Calculated properties

## GdAlO3 (R-3c)
DFT (PBE) results
remark: doubtful
harmonic mean of the directional hole effective masses: 0.957 m0

## Ti4FeS8 (No. 216)
DFT (PBEsol) results
ΔEf: -1.24 eV/atom

## AgBeN (No. 14)
HSEsol results
theoretical VBM–CBM gap: 1.97 eV

## Fe6PdNi (No. 123)
WC results
average DOS within approximately ±0.2 eV of the Fermi level: 1.038 states/eV per atom
DOS spin polarization near EF: -57.47 %
largest on-site spin moment: 2.692 μ_B